trigonal ordered Hf1.5Ti0.5CGe (P3m1) by PET-OMat-S (machine-learned potential) => arithmetic mean of the Voigt and Reuss shear moduli 94.23 GPa, E_Hill 233.5 GPa, stiffness matrix element C11 264.1 GPa, stiffness matrix element C12 101.0 GPa, stiffness matrix element C13 88.80 GPa, stiffness matrix element C33 257.8 GPa
tetragonal Ga2LaZr2 (I4/mmm) by PET-OMat-S (machine-learned potential) => arithmetic mean of the Voigt and Reuss shear moduli 25.52 GPa, E_Hill 68.34 GPa, stiffness matrix element C11 90.81 GPa, stiffness matrix element C12 53.14 GPa, stiffness matrix element C13 57.68 GPa, stiffness matrix element C33 127.8 GPa
monoclinic ordered In0.5Ga0.25Al0.25Sb0.5As0.25P0.25 (Cm) by SevenNet-l3i5 (machine-learned potential) => arithmetic mean of the Voigt and Reuss shear moduli 22.38 GPa, E_Hill 58.14 GPa, maximum phonon frequency at Γ (simulation cell) 332.3 1/cm, mixing energy relative to In2GaAlAs3P and In2GaAlSb3P in the Cm structure -1.153 meV atom⁻¹, ν_VRH 0.299, empirical Vickers hardness estimate 3.379 GPa
K2HgSnTe4 (I-42m) by DFT-PBEsol => arithmetic mean of the Voigt and Reuss shear moduli 9.60 GPa, E_Hill 24.62 GPa, stiffness matrix element C11 31.51 GPa, stiffness matrix element C12 13.53 GPa, stiffness matrix element C13 9.19 GPa
orthorhombic ordered Ba0.25Ca0.75Se (Cmmm) by SevenNet-l3i5+D3(BJ) (machine-learned potential) => arithmetic mean of the Voigt and Reuss shear moduli 24.61 GPa, E_Hill 62.85 GPa, ν_VRH 0.277, aggregate compressional wave velocity VP 4.341 km/s, transverse elastic wave velocity in the polycrystal 2.411 km/s, elastic Debye temperature θD 262.9 K
orthorhombic BaO4SnSr (Cmcm) by DFT-PBEsol => arithmetic mean of the Voigt and Reuss shear moduli 56.68 GPa, E_Hill 146.1 GPa, ν_VRH 0.289, aggregate compressional wave velocity VP 5.530 km/s, transverse elastic wave velocity in the polycrystal 3.013 km/s
tetragonal Ba2LiOSb (P4/mmm) by MACE-MPA-0 (machine-learned potential) => arithmetic mean of the Voigt and Reuss shear moduli 23.98 GPa, E_Hill 59.01 GPa, stiffness matrix element C11 73.98 GPa, stiffness matrix element C12 18.92 GPa, stiffness matrix element C13 27.49 GPa, stiffness matrix element C33 41.29 GPa
rhombohedral BrHN2Sr4 (R-3m) by PET-OMAD-S+D3(BJ) (machine-learned potential) => arithmetic mean of the Voigt and Reuss shear moduli 31.68 GPa, E_Hill 77.19 GPa, stiffness matrix element C11 104.5 GPa, stiffness matrix element C12 24.81 GPa, stiffness matrix element C13 24.78 GPa, stiffness matrix element C33 63.83 GPa
monoclinic ordered Cu2ZrSe2.5S0.5 (Cm) by DFT-PBEsol => arithmetic mean of the Voigt and Reuss shear moduli 25.39 GPa, E_Hill 66.51 GPa, maximum phonon frequency at Γ (simulation cell) 290.0 1/cm, mixing energy relative to Cu2ZrS3 and Cu2ZrSe3 in the C2/m structure 7.798 meV atom⁻¹, ν_VRH 0.310, aggregate compressional wave velocity VP 3.896 km/s
tetragonal Pt2RhZn (P4/mmm) by PET-MAD-S 1.6 (machine-learned potential) => arithmetic mean of the Voigt and Reuss shear moduli 76.80 GPa, E_Hill 205.7 GPa, stiffness matrix element C11 277.3 GPa, stiffness matrix element C12 197.1 GPa, stiffness matrix element C13 175.5 GPa, stiffness matrix element C33 269.5 GPa
monoclinic ordered PbSe0.8Te0.2 (C2/m) by DFT-PBEsol => arithmetic mean of the Voigt and Reuss shear moduli 29.13 GPa, E_Hill 73.50 GPa, ν_VRH 0.262, aggregate compressional wave velocity VP 3.283 km/s, transverse elastic wave velocity in the polycrystal 1.866 km/s
trigonal HfRh9V2 (P-3m1) by SevenNet-0 (machine-learned potential) => arithmetic mean of the Voigt and Reuss shear moduli 69.85 GPa, E_Hill 191.0 GPa, maximum phonon frequency at Γ (simulation cell) 213.0 1/cm, mixing energy relative to VRh3 and HfRh3 in the Pm-3m structure 3.807 meV atom⁻¹, ν_VRH 0.367, aggregate compressional wave velocity VP 5.348 km/s
hexagonal B2CaPt3 (P6/mmm) by SevenNet-l3i5 (machine-learned potential) => arithmetic mean of the Voigt and Reuss shear moduli 37.37 GPa, E_Hill 104.7 GPa, stiffness matrix element C11 248.3 GPa, stiffness matrix element C12 141.0 GPa, stiffness matrix element C13 137.8 GPa, stiffness matrix element C33 255.8 GPa
tetragonal AlAu2Mg (P4/mmm) by PET-OMAD-S (machine-learned potential) => arithmetic mean of the Voigt and Reuss shear moduli 27.13 GPa, E_Hill 74.91 GPa, stiffness matrix element C11 162.2 GPa, stiffness matrix element C12 55.75 GPa, stiffness matrix element C13 97.19 GPa, stiffness matrix element C33 116.3 GPa
triclinic ordered CaC2N2Se0.5S1.5 (P1) by MACE-MPA-0+D3(BJ) (machine-learned potential) => arithmetic mean of the Voigt and Reuss shear moduli 12.34 GPa, E_Hill 32.25 GPa, maximum phonon frequency at Γ (simulation cell) 2070 1/cm, ν_VRH 0.306, aggregate compressional wave velocity VP 4.301 km/s, transverse elastic wave velocity in the polycrystal 2.273 km/s
tetragonal CdCsNaS2 (I-4m2) by PET-OMat-S (machine-learned potential) => arithmetic mean of the Voigt and Reuss shear moduli 9.65 GPa, E_Hill 24.89 GPa, stiffness matrix element C11 49.81 GPa, stiffness matrix element C12 9.10 GPa, stiffness matrix element C13 8.30 GPa, stiffness matrix element C33 30.89 GPa
tetragonal MgNb2Si2 (P4/mbm) by PET-OMat-S (machine-learned potential) => arithmetic mean of the Voigt and Reuss shear moduli 88.78 GPa, E_Hill 221.0 GPa, stiffness matrix element C11 237.1 GPa, stiffness matrix element C12 93.62 GPa, stiffness matrix element C13 94.26 GPa, stiffness matrix element C33 261.0 GPa
cubic AgAsSr2 (Fm-3m) by DFT-PBEsol => arithmetic mean of the Voigt and Reuss shear moduli 27.68 GPa, E_Hill 68.22 GPa, stiffness matrix element C11 89.56 GPa, stiffness matrix element C12 18.87 GPa, stiffness matrix element C44 23.49 GPa, ν_VRH 0.232
rhombohedral CuSSbSi (R3m) by DFT-PBEsol => arithmetic mean of the Voigt and Reuss shear moduli 35.93 GPa, E_Hill 92.23 GPa, stiffness matrix element C11 130.5 GPa, stiffness matrix element C12 47.28 GPa, stiffness matrix element C13 33.69 GPa
Y3ZnAlIn (I4/mmm) by PET-OMat-S (machine-learned potential) => arithmetic mean of the Voigt and Reuss shear moduli 30.76 GPa, E_Hill 78.88 GPa, maximum phonon frequency at Γ (simulation cell) 227.6 1/cm, mixing energy relative to Y3ZnAl2 and Y3ZnIn2 in the P4/mmm structure 11.88 meV atom⁻¹, ν_VRH 0.282, aggregate compressional wave velocity VP 4.338 km/s
orthorhombic Ga2InSb3 (Imm2) by PET-OMat-S (machine-learned potential) => arithmetic mean of the Voigt and Reuss shear moduli 23.33 GPa, E_Hill 58.90 GPa, ν_VRH 0.262, empirical Vickers hardness estimate 3.523 GPa, aggregate compressional wave velocity VP 3.679 km/s, transverse elastic wave velocity in the polycrystal 2.089 km/s
Hf3Zn2Ga (P4/mmm) by PET-OMat-S (machine-learned potential) => arithmetic mean of the Voigt and Reuss shear moduli 41.86 GPa, E_Hill 111.1 GPa, stiffness matrix element C11 143.6 GPa, stiffness matrix element C12 94.30 GPa, stiffness matrix element C13 88.17 GPa, stiffness matrix element C33 136.0 GPa
orthorhombic AuInZr (Cmcm) by PET-OMAD-S (machine-learned potential) => arithmetic mean of the Voigt and Reuss shear moduli 34.95 GPa, E_Hill 94.79 GPa, total energy with respect to the F-43m structure 63.02 meV atom⁻¹, ν_VRH 0.356, aggregate compressional wave velocity VP 3.731 km/s, transverse elastic wave velocity in the polycrystal 1.764 km/s
tetragonal HfNNb2 (P4/nmm) by MACE-MPA-0 (machine-learned potential) => arithmetic mean of the Voigt and Reuss shear moduli 45.22 GPa, E_Hill 126.7 GPa, stiffness matrix element C11 320.2 GPa, stiffness matrix element C12 166.6 GPa, stiffness matrix element C13 152.9 GPa, stiffness matrix element C33 326.0 GPa
orthorhombic Cu2S2SeSn (Cmc2_1) by DFT-PBEsol => arithmetic mean of the Voigt and Reuss shear moduli 25.93 GPa, E_Hill 69.59 GPa, ν_VRH 0.342, aggregate compressional wave velocity VP 4.538 km/s, transverse elastic wave velocity in the polycrystal 2.224 km/s, elastic Debye temperature θD 271.6 K
stannite copper zinc silicon selenide by DFT-PBEsol => arithmetic mean of the Voigt and Reuss shear moduli 29.97 GPa, E_Hill 79.17 GPa, stiffness matrix element C11 99.13 GPa, stiffness matrix element C12 60.58 GPa, stiffness matrix element C13 61.40 GPa
tetragonal HfN2Zn (I-42d) by DFT (LDA) => arithmetic mean of the Voigt and Reuss shear moduli 46.68 GPa, E_Hill 128.1 GPa, ν_VRH 0.372, aggregate compressional wave velocity VP 5.120 km/s, transverse elastic wave velocity in the polycrystal 2.314 km/s
MgZn2SeTe2 (P3m1) by PET-OMat-S+D3(BJ) (machine-learned potential) => arithmetic mean of the Voigt and Reuss shear moduli 17.94 GPa, E_Hill 47.65 GPa, stiffness matrix element C11 72.87 GPa, stiffness matrix element C12 32.57 GPa, stiffness matrix element C13 28.97 GPa, stiffness matrix element C33 89.01 GPa
HfTeH2 (R3m) by DFT-PBEsol => arithmetic mean of the Voigt and Reuss shear moduli 64.07 GPa, E_Hill 158.1 GPa, stiffness matrix element C11 211.5 GPa, stiffness matrix element C12 51.94 GPa, stiffness matrix element C13 36.48 GPa
Al3NP2 (P63mc) by DFT-PBEsol => arithmetic mean of the Voigt and Reuss shear moduli 46.33 GPa, E_Hill 120.8 GPa, stiffness matrix element C11 159.1 GPa, stiffness matrix element C12 70.91 GPa, stiffness matrix element C13 62.54 GPa, stiffness matrix element C33 219.2 GPa
monoclinic AsCaGe2P (P2/m) by rVV10 => arithmetic mean of the Voigt and Reuss shear moduli 32.87 GPa, E_Hill 79.56 GPa, maximum phonon frequency at Γ (simulation cell) 274.7 1/cm, mixing energy relative to CaGe2P2 and CaGe2As2 in the R-3m structure 4.916 meV atom⁻¹, ν_VRH 0.210
triclinic Ga2MgSSe2Te (P1) by PET-OMat-S (machine-learned potential) => arithmetic mean of the Voigt and Reuss shear moduli 17.85 GPa, E_Hill 44.94 GPa, maximum phonon frequency at Γ (simulation cell) 314.4 1/cm, mixing energy relative to MgGa2Se3Te and MgGa2S3Te in the P1 structure 2.730 meV atom⁻¹, ν_VRH 0.259, aggregate compressional wave velocity VP 3.621 km/s